First-principles data

crystal & symmetry & functional & remark & result \\
\hline
Bi1 Ga2 In2 P3 & Cmm2 & LDA & - & B0 67 GPa \\
Hf1 Mo1 Ni1 Si2 & I-4m2 & HSE06 & - & volume per atom 15 Å3/atom \\
Sr2MgTe3 & P-3m1 & PBEsol & - & B0 40 GPa \\
Bi1 Sb3 Se2 Te4 & Pm & r2SCAN+D3(BJ) & - & density ρ 6.555 g/cm3; mean nearest-neighbour (NN) spacing 2.967 Å; lattice constant a 7.319 Å; b 4.221 Å; unit-cell edge length c 10.48 Å; lattice angle β of the conventional cell 103.4 degrees \\
Nb3 Pt2 V3 & R32 & PBEsol & - & volume per atom 15 Å3/atom \\
Co1 Ge2 Ir1 La1 & I-4m2 & SevenNet-0 (machine-learned potential) & - & volume per atom 18 Å3/atom \\
Cd2HfSnO6 & R3 & r2SCAN & without LO-TO splitting & ω_max(Γ) 748 1/cm \\
NaAgGe2H6 & Pm & LDA & - & electron effective mass 0.39 m0 \\